Calculated properties

## Al2BP3 [#119], applied [110]–[001] shear of +4.5%
HSE06 hybrid DFT results
calculated lowest direct band-gap energy E_dir: 1.834 eV